When TaMoC2 [P-6m2, no. 187] is calculated with PET-MAD-S 1.6 (machine-learned potential), the single-crystal elastic constant C44 is 122.7 GPa, the polycrystalline Poisson's ratio ν (Hill average) is 0.235, the longitudinal acoustic velocity (polycrystalline average) is 6.412 km s⁻¹, the polycrystalline shear wave velocity is 3.772 km s⁻¹ and the ΘD (elastic) is 560.1 K.

When ScBSe3 [I-4m2, no. 119] is calculated with PET-MAD-S 1.6 (machine-learned potential), the single-crystal elastic constant C44 is 27.06 GPa, the polycrystalline Poisson's ratio ν (Hill average) is 0.268, the longitudinal acoustic velocity (polycrystalline average) is 5.380 km s⁻¹, the polycrystalline shear wave velocity is 3.028 km s⁻¹ and the ΘD (elastic) is 365.6 K.

We ran MACE-MPA-0 (machine-learned potential) on InAl3O6 [R3] and found that its single-crystal elastic constant C44 is 98.91 GPa, its polycrystalline Poisson's ratio ν (Hill average) is 0.272, its longitudinal acoustic velocity (polycrystalline average) is 8.345 km s⁻¹, its polycrystalline shear wave velocity is 4.672 km s⁻¹ and its ΘD (elastic) is 726.0 K.

When Mn2ZnAl [P4/mmm, no. 123] is calculated with PET-OMat-S (machine-learned potential), the single-crystal elastic constant C44 is 106.4 GPa.